{"compound": "ordered In0.4Al0.6N", "space_group": "C2, No. 5", "system": "(100) surface plane, t_film = 14.6 Å", "method": "HSE06", "γ_surf [J m-2]": 2.78}
{"compound": "BaAuSn3", "space_group": "I4mm, No. 107", "system": "(100) surface plane, t_film = 10.0 Å", "method": "HSE12+SOC", "remark": "doubtful: it includes the strain energy of another functional's geometry", "γ_surf [J m-2]": 0.50}